Calculated properties

Rh(hfac)(CO)2 adsorbed on Rh(211) precovered with 5.6 Al per nm², 1.78 nm² cell, hfac: hexafluoroacetylacetonate
functional: rev-vdW-DF2
remark: it may split as it lands
net Bader charge on the adsorbate: -2.35 e
work function change on adsorption: 0.27 eV
highest harmonic wavenumber of the adsorbate: 3104 cm-1

adsorbed CH₄ on bare Ru(10-10), adsorbed as the whole molecule, 1.09 per square nanometre
functional: r2SCAN+rVV10
net Bader charge on the adsorbate: 0.00 e
work function change on adsorption: -0.44 eV